Within LAK on r2SCAN geometries, an O atom (bonded to 3 In and 1 Ga; 3.48 Å from the defect) at an O vacancy (charge +2; the missing O was bonded to 2 In and 1 Ga; nearest metals In at 2.6 Å, In at 2.6 Å, Zn at 2.8 Å, In at 2.9 Å and Ga at 3.1 Å) in amorphous phase of InGaZnO4 (270 K/ps quench) (remark: such values missed their lab check; a learned potential made the glass) is found to have a C_Q(¹⁷O) of -1.16 MHz.